Compound & System & Method & Remark & Initial-state Bader charge of O (no core hole) [e] & Final-state Bader charge of O, including the core-hole charge [e] & Screening electrons gained by the adsorbate with the core hole (Bader count, which overstates charge transfer) \\
\hline
bare amorphous InGaZnO4 & O atom (in C2H3O2; bonded to C, and to In of the surface) of reacted acetic acid (split into C2H3O2 (on In and Zn) and H (on O)), coverage 0.86 per nm² & r²SCAN on r²SCAN+rVV10 geometries & one small patch, and a learned potential made the glass; other products may be lower & -1.28 & -0.73 & 0.20 \\